Compound  Space group  Case  Theory  Remark  Result
MgZnO$_2$ (Pmc21) with 6.25% of the Zn sites occupied by In (1.3×10²¹ cm⁻³)  -  non-SOC calculation, ordered alloy host at its undoped r2SCAN lattice constants, periodic neutral impurity array  HSE06 on r2SCAN geometries  not checked against measurements  ΔE$_{VBM}$ (doped minus undoped, host cores aligned) -0.051 eV; fraction of spectral weight preserved at the valence band edge 95 %; atom-projected weight of In at the valence band edge E$_V$ 0.1 %; shift of the conduction band minimum on doping, referenced to the host atomic cores -0.380 eV; CBM spectral weight 96 %; In-projected weight of the conduction-band edge 11 %
Mo(110) (clean)  -  band of the bend of CH bonded to two C and Mo (mixed with the C-C stretch of CH bonded to two C and Mo; the higher in wavenumber of 2 such; one mode per cell) at the reacting site after the step RuCp2 → Ru(C5H5)* + C5H5*, cell area 1.1 nm²  r2SCAN+rVV10  not checked against measurements; the product may have lower forms  infrared intensity per cell for polarization perpendicular to the surface 0.0 km/mol
amorphous oxide with a metal composition of In:Ga:Zn = 10:1:1  -  O atom (neighbours In at 2.04 Å (which has 6 O), In at 2.05 Å (5 O), In at 2.11 Å (6 O)), undefected host, quenched structure no. 5, broadening width 1 eV, energies corrected to reproduce the experimental peak in ZnO  r2SCAN with a full core hole  not checked against measurements; a learned potential made the glass  O K-edge σ$_{abs}$ at peak 1 of 3 0.99 Mb; O K-edge XAS peak cross-section (peak 2 of 3) 0.68 Mb; O K-edge absorption cross section at the 3rd of 3 peaks 0.69 Mb
ordered Mg$_{0.125}$Zn$_{0.875}$Se  F$\bar{4}$3m, No. 216  aluminum replacing zinc ($\mathrm{Al_{Zn}}$), ordered alloy, 24g site, 4 Se nearest neighbours at a mean 2.46 Å, elemental reservoirs  DFT-HSE06  not checked against measurements  formation energy with the Fermi level at midgap -0.39 eV; favored charge state for the Fermi level at the gap center 1 e; formation energy at the VBM for charge state +1 -1.64 eV